DFT results

| formula | symmetry | system | functional | migration barrier for interstitial Li along the easiest path, by HSE06 [eV] |
|---|---|---|---|---|
| cubic magnesium tungsten oxide Mg3WO6 | Ia-3 | ion: Li, by: interstitial, directions: 1 | HSE06 (on a learned potential's structures, which DFT didn't relax again where its forces were small, with any size correction from that potential's own relaxations, and in HSE06's lattice) | 0.53 |